r2SCAN+SOC predicts that the (001) facet of orthorhombic SnZnCa (Pnma, orthorhombic) (11.9 Å thick film) (remark: doubtful: it includes the strain energy of another functional's geometry) has a surface energy of 0.9 J/m². HSE06 gives the (10-10) facet of hexagonal AlLa6Te2 (P-62m, hexagonal) (7.5 Å thick film) (remark: doubtful: it includes the strain energy of another functional's geometry) a surface energy of 0.7 J/m². r2SCAN gives the (100) facet of tetragonal Al3AsSb2 (I-4m2, tetragonal) (6.4 Å thick film) a surface energy of 0.7 J/m². r2SCAN gives the (100) facet of monoclinic Ni3Fe7 (C2/m, monoclinic) (12.6 Å thick film) (remark: doubtful: it includes the strain energy of another functional's geometry) a surface energy of 2.4 J/m².